Simulation summary

LDA run on CrRh8, (100) film, ~8 Å thick ({110} of the parent cubic lattice), outermost Rh replaced by Au finished: net magnetic moment μ = 0.0 μB per atom
r2SCAN run on Ti6Zn7 (R-3m) finished: net magnetic moment μ = 0.3 μB per atom
optB86b-vdW run on CrW5Pt2 (#115) finished: net magnetic moment μ = 0.1 μB per atom
PBEsol run on B2 ZrCo (Pm-3m), (110) surface, 11.1 Å film (remark: not the ground state) finished: net magnetic moment μ = 0.0 μB per atom
HISS run on MnPt2Zn8 (#71), (001) face, 10.5-Å-thick slab (remark: not the ground state) finished: net magnetic moment μ = 0.3 μB per atom
LDA run on PdNi5 (P-3m1), (10-10) surface, 4.4 Å film finished: net magnetic moment μ = 0.7 μB per atom
PBEsol+SOC run on Cs2RhF4Cl2 (#139) finished: net magnetic moment μ = 0.1 μB per atom
PBEsol run on Ni2AuCu (#119), (100) face, 7.3-Å-thick slab finished: net magnetic moment μ = 0.2 μB per atom
LDA run on Hf4CoZn (#123) finished: net magnetic moment μ = 0.0 μB per atom
HLE16 run on trirutile-type nickel tantalate, (100) face, 4.7-Å-thick slab finished: net magnetic moment μ = 0.2 μB per atom
r2SCAN run on NiFe2Se4 (#12), (001) face, 5.2-Å-thick slab (remark: doubtful) finished: net magnetic moment μ = 0.5 μB per atom
LDA run on FePd3 (#166), (11-20) face, 6.8-Å-thick slab finished: net magnetic moment μ = 1.0 μB per atom
LDA run on BaRh2F12 (#2), sheet, layer count 1 finished: net magnetic moment μ = 0.3 μB per atom
GAM run on CoNi2 (#15) finished: net magnetic moment μ = 1.1 μB per atom
EV93 run on Zr2CoGa3 (P63/mmc), (10-10) surface, 4.5 Å film finished: net magnetic moment μ = 0.3 μB per atom
vdW-DF2 run on FeCo4, (0001) film, approx. thickness: 8 Å, orientation: {111} (parent cubic basis) finished: net magnetic moment μ = 1.9 μB per atom
LDA run on CrCo3 (#194) finished: net magnetic moment μ = 0.0 μB per atom
HSE06 run on Fe13CoIr2 (P4/mmm) finished: net magnetic moment μ = 2.6 μB per atom
r2SCAN run on inverse Heusler Mn2FeAl, (110) face, 6.0-Å-thick slab finished: net magnetic moment μ = 2.5 μB per atom
HSE06 run on GdTlTe2 (#166), (11-20) face, 8.8-Å-thick slab finished: net magnetic moment μ = 1.8 μB per atom
WC run on LuFe4Ge2 (P42/mnm), (100) surface, 10.5 Å film finished: net magnetic moment μ = 0.7 μB per atom
PBEsol run on Mn3Sn2 (#166), (10-11) face, 8.9-Å-thick slab (remark: not the ground state; doubtful: the cells may be in different spin or electronic states, so their differences needn't come from the stated change) finished: net magnetic moment μ = 0.1 μB per atom
PBEsol run on FeCo3Pd2 (#156), (11-20) face, 7.8-Å-thick slab finished: net magnetic moment μ = 1.5 μB per atom
mBEEF run on KIrF6 (R-3m), (11-20) surface, 15.2 Å film finished: net magnetic moment μ = 0.2 μB per atom
HSE12 run on Rb2OsF6 (Fm-3m) finished: net magnetic moment μ = 0.2 μB per atom
HSE06 run on Fe3Co2Pd (#123) finished: net magnetic moment μ = 2.3 μB per atom
r2SCAN run on Sc3MnNi2 (#123), (110) face, 6.6-Å-thick slab finished: net magnetic moment μ = 0.6 μB per atom
WC run on FeCo5Ni2 (I4/mmm), (100) surface, 8.7 Å film finished: net magnetic moment μ = 1.6 μB per atom
r2SCAN run on MnFeAl2 (#63), (110) face, 8.1-Å-thick slab finished: net magnetic moment μ = 1.2 μB per atom
HSE06 run on Rh4Co5 (#139), (110) face, 10.8-Å-thick slab finished: net magnetic moment μ = 1.6 μB per atom
r2SCAN run on Co3Al4 (#166), (10-11) face, 10.2-Å-thick slab finished: net magnetic moment μ = 0.2 μB per atom
PBEsol run on YFeSi (P4/nmm), (100) surface, 12.0 Å film finished: net magnetic moment μ = 0.2 μB per atom